| formula | system | theory | remark | energy of the transition state less that on the clean surface, both relative to the gas [eV] |
|---|---|---|---|---|
| SiH3CH3* → SiH2CH3* + H* on the Si-terminated MnP-type RhSi(011) surface (b < a < c setting) with 12.6 Si nm⁻² preadsorbed | surface cell area 1.58 nm² | rev-vdW-DF2 | this method missed its lab check on clean surfaces' barriers; the search may have missed a lower arrangement of the layer; it binds differently on the clean surface | 0.69 |
| the reaction Ru(chd)(CO)3* → Ru(cyclo[CH2CHCHCHCHCH])(CO)3* + H* on Ru(10-15) precovered with 5.9 NH per nm² | 1.69 nm² cell, chd: 1,3-cyclohexadiene | rev-vdW-DF2 | this method missed its lab check on clean surfaces' barriers; the layer rearranges into a higher form than its reference, and a lower one may exist; the search may have missed a lower arrangement of the layer; the clean surface was searched harder than the layer; DFT didn't follow the whole path; it binds differently on the clean surface | 1.87 |
| the reaction Si3H8* → SiH3SiH2SiH2* + H* on Si-terminated NiSi2(111) precovered with 7.8 CO per nm² | 1.15 nm² cell | RPBE//rev-vdW-DF2 | the layer has a lower arrangement that the search missed; the surface itself rearranges; counts from the reactant's rearranged layer; the top may be too high, as its layer is in a higher form than the reactant's; the layer is metastable; it binds differently on the clean surface | 0.47 |
| reaction Ni(Me-amd)2* → Ni(Me-amd)* + Me-amd* on Al/Ni-terminated NiAl(110) precovered with 2.4 Me-amd per nm² | 1.64 nm² cell, Me-amd: N,N'-dimethylacetamidinate | optB88-vdW//rev-vdW-DF2 | the same calculation in rev-vdW-DF2 missed its lab check on clean surfaces' barriers; the barrier may be far too high, as the path may not begin at the reactant's lowest pose; the saddle has no imaginary mode on a rigid slab; it binds differently on the clean surface | 1.80 |